DFT results

Crystal; Symmetry; Case; Method; Remark; Result; measured
ScZnBi; I4/mmm; -; PET-MAD-S 1.6 (machine-learned potential); without LO-TO splitting; highest phonon wavenumber at q = 0 (without LO–TO splitting) 248 cm⁻¹; -
Y2Au3Si; Pmm2; +1% biaxial strain in the (100) plane; r2SCAN; -; cell volume per atom 21 Å3/atom; -
Al₆As₅Sb; Pm; -; LDA; -; cell volume per atom 23 Å3/atom; -
TiRuFeAl; F-43m; -; r2SCAN; -; total magnetic moment per atom 0.2 μB per atom; -
C₆H₆BrN; P2₁/m; -; r2SCAN+D3(BJ); doubtful; average electron effective mass 4.23 mₑ; -
InZrSc₅Sn; Amm2; -; MACE-MPA-0 (machine-learned potential); -; bulk modulus 65 GPa; -
Y₂CrAlO₆; P4/mmm; -; CHGNet 0.3.0 (machine-learned potential); "not the ground state; without LO-TO splitting"; highest phonon wavenumber at q = 0 (without LO–TO splitting) 897 cm⁻¹; -
1T-WS₂; P3̄m1; -; GFN1-xTB (tight binding); -; "N(E) within ~0.2 eV of EF 0.403 states/eV per atom; mean carrier speed at the Fermi energy 4.358 10⁵ m/s; G_Hill 41.62 GPa; VRH Young's modulus 102.6 GPa; relative energy vs. the 2H polytype 262.2 meV per atom; Poisson's ratio (Voigt–Reuss–Hill average) 0.233"; WS2 (P63/mmc): Young's modulus = 302.4 GPa (monolayer)
Ba₃NiO₄; R3̄c; -; HLE16; -; maximum site-projected spin moment 1.238 Bohr magnetons; -
CuPt₂IrAl₄; Cmmm; -; LDA; -; N(E) within ~0.2 eV of EF 0.368 states/eV per atom; -
BaCo₂Si; P6₃/mmc; (0001)-plane biaxial strain: -3.6%, cell clamped out of plane; HSE12; -; "N(E) within ~0.2 eV of EF 0.294 states/eV per atom; DOS spin polarization near EF -25.71 %; maximum site-projected spin moment 1.911 Bohr magnetons"; -
Fe₂Co₃Pt₂Ni; Pmm2; -; LDA; -; "N(E) within ~0.2 eV of EF 1.042 states/eV per atom; DOS spin polarization near EF -64.48 %; maximum site-projected spin moment 2.774 Bohr magnetons"; -